Co3NiSi4 (R3), +3% uniaxial strain along [1-100], other dimensions held
functional: SevenNet-0 (machine-learned potential)
E(ε) − E(0): 8.593 meV atom⁻¹
applied uniaxial stress (σ > 0 for tension): 7.992 GPa

AlIn₅N₆ (P3m1, No. 156), ε_biax = +1.5% in the (0001) plane
functional: PBEsol+D3
E(ε) − E(0): 4.919 meV atom⁻¹
average in-plane stress (tensile positive): 3.510 GPa

ordered GeS₀.₁₂₅Se₀.₈₇₅ (Cm, No. 8), uniaxial [010] strain of -0.75%
functional: rev-vdW-DF2
E(ε) − E(0): 0.213 meV atom⁻¹
applied uniaxial stress (σ > 0 for tension): -0.392 GPa

NiFeSi₂ (P2₁, No. 4), ε_biax = -1.5% in the (001) plane
functional: DFT (PBE)
E(ε) − E(0): 6.214 meV atom⁻¹
average in-plane stress (tensile positive): -5.993 GPa

CdSnS₂ (P4/mmm, No. 123), uniaxial [100] strain of +2%
functional: PET-OMAD-S (machine-learned potential)
E(ε) − E(0): 1.558 meV atom⁻¹
applied uniaxial stress (σ > 0 for tension): 1.163 GPa

Al₃In₃PAs₅ (P3m1, No. 156), ε_biax = -1.5% in the (0001) plane
functional: PET-OMAD-S (machine-learned potential)
E(ε) − E(0): 4.564 meV atom⁻¹
average in-plane stress (tensile positive): -1.986 GPa

GaAlAsSb (P3m1), +5.4% shear strain between [1-100] and [0001]
functional: PW91
E(ε) − E(0): 6.308 meV atom⁻¹
τ_shear: 1.384 GPa

Cu₄Co₃ (R3̄m, No. 166), ε_biax = +2% in the (0001) plane
functional: PET-OMat-S (machine-learned potential)
E(ε) − E(0): 9.348 meV atom⁻¹
average in-plane stress (tensile positive): 6.398 GPa

fcc calcium (Fm3̄m, No. 225), uniaxial [001] strain of -3%
functional: MEAM (force field)
E(ε) − E(0): 1.239 meV atom⁻¹
applied uniaxial stress (σ > 0 for tension): -0.285 GPa

HgS (mercuric sulfide) (P6₃mc, No. 186), uniaxial [112̄0] strain of +1%
functional: Stillinger-Weber (force field)
E(ε) − E(0): 0.529 meV atom⁻¹
applied uniaxial stress (σ > 0 for tension): 0.671 GPa

La3Ag3Si2Ge (P-6), +1% biaxial strain in the (0001) plane
functional: r2SCAN meta-GGA
E(ε) − E(0): 1.570 meV atom⁻¹
average in-plane stress (tensile positive): 1.111 GPa

beta-gallium(III) oxide (C2/m, No. 12), +4.5% biaxial strain in (001), no Poisson relaxation
functional: GFN1-xTB (tight binding)
E(ε) − E(0): 36.83 meV atom⁻¹
average in-plane stress (tensile positive): 10.68 GPa